Simulation summary

Calculations on the reaction [C2H3O2]* + Mo(cht)(CO)3 → [C2H3O2]Mo(cht)(CO)2* + CO (Mo(cht)(CO)3 = tricarbonyl(cycloheptatriene)molybdenum) at a full inhibitor layer of acetic acid (bound by AcOH + OH* → C2H3O2* + H2O; 3.4 per nm²), less one molecule per cell, on amorphous SiO2 surface with an OH density of 4.1 nm⁻² (1.45 nm² of surface per supercell) with rev-vdW-DF2//r²SCAN+rVV10 (remark: not checked against measurements; an unconfirmed saddle; one patch of a glass that a learned potential made; the slab has a lower form) yield an apparent barrier (transition state vs. separated reactants) of 0.96 eV and a barrier height measured from the adsorbed state of 1.65 eV.